Calculated properties

According to HSE06, a near-interface V_C for SiO2 on polar-face 4H-SiC (model 3) (4H-SiC(0001)/SiO2, Si face, interface 1, 1.2 Å inside the SiC, site coordination 4 Si) (remark: one site in one model; a metastable level; the defect moves or rebonds away from this site; this method missed its lab check) has a transition level above valence band of 4H-SiC (+2/+1) of 1.51 eV, a transition level below conduction band of 4H-SiC (+2/+1) of 1.63 eV, a transition level above valence band of amorphous SiO2 (+2/+1) of 4.02 eV, a transition level below conduction band of amorphous SiO2 (+2/+1) of 3.46 eV, a transition level above valence band of 4H-SiC (+1/0) of 1.20 eV and a transition level below conduction band of 4H-SiC (+1/0) of 1.94 eV.